DFT results

DFT (LDA) predicts that the S(Te)× defect (site 1 of 3) in monoclinic Cd1 S1 Te3 Zn3 [Pm] (32-atom supercell, elemental reference states) (remark: doubtful: it includes the strain energy of another functional's geometry) has a formation enthalpy of -0.6 eV. DFT (LDA) predicts that the N(i)× defect in hexagonal Cu3 Ge1 [P63/mmc] (24-atom simulation cell, Cu-rich chemical potentials) (remark: doubtful: it includes the strain energy of another functional's geometry) has a formation enthalpy of 1.6 eV. WC predicts that the Va(Si)× defect (next to 5 Si, 2 Ti, 2 W and 1 Zr) in orthorhombic Si8 Ti1 W2 Zr1 [C222] (24-atom supercell, elemental reference states) (remark: doubtful: it includes the strain energy of another functional's geometry) has a formation enthalpy of 1.9 eV. TPSS gives the B(i)× defect in trigonal Hf1 Ir2 Sc2 [P-3m1] (45-atom supercell, elemental reference states) (remark: doubtful: it includes the strain energy of another functional's geometry) a formation enthalpy of 0.9 eV. PET-OMat-S (machine-learned potential) predicts that the Va(Ga)× defect (site 2 of 2) in orthorhombic ordered In0.4Ga0.6N [Imm2] (30-atom supercell, elemental reference states) has a formation enthalpy of 7.3 eV. hybrid DFT (HSE06) predicts that the H(i)× defect in cubic Ni4 Pd1 Pt1 [F-43m] (24-atom supercell, elemental reference states) (remark: doubtful: it includes the strain energy of another functional's geometry) has a formation enthalpy of -3.3 eV. DFT (r2SCAN) gives a neutral O vacancy (site 4 of 4) in Ba3TaSn2O9 [P2/m] (30-atom cell, from the pure elements) a formation enthalpy of 3.1 eV. DFT (r2SCAN) gives the Va(Ta)× defect in hexagonal C1 Si1 Ta2 [P63/mmc] (32-atom supercell, elemental reference states) a formation enthalpy of 3.5 eV. DFT (r2SCAN) predicts that the Hf(i)× defect in triclinic Hf6 Ir5 Rh1 [P-1] (24-atom supercell, elemental reference states) has a formation enthalpy of 5.5 eV. PET-OMat-S (machine-learned potential) gives a neutral Zn-on-Cd antisite (site 2 of 2) in CdZnSeTe [I212121] (32-atom cell, from the pure elements) a formation enthalpy of -0.1 eV. optB88-vdW gives the H(i)× defect in monoclinic Hf1 Se8 Ta1 Ti2 [Cm] (36-atom supercell, elemental reference states) (remark: doubtful: it includes the strain energy of another functional's geometry) a formation enthalpy of 1.0 eV. hybrid DFT (HSE06) predicts that the Va(Ba)× defect (16-fold site) in hexagonal Al5 Ba4 Ga1 Sr1 [P-6m2] (44-atom supercell, elemental reference states) (remark: doubtful: it includes the strain energy of another functional's geometry) has a formation enthalpy of 1.5 eV.